The band of the bend of OH bonded to Si (mixed with the motion of the slab's own bonds; the 3rd highest in wavenumber of 3 such; 2 modes per cell) at the reacting site after the step O-H* + O-MoOCl3* → (O)2MoOCl2* + HCl (earlier: MoOCl4 binds at O-H and loses Cl as HCl) on amorphous SiO2 surface with 4.1 OH groups per nm² (lateral cell size 1.5 nm²) was studied in r²SCAN+rVV10 (remark: one small patch, and a learned potential made the glass; the product may have lower forms), where its participation of the named motion in the band equals 65 %.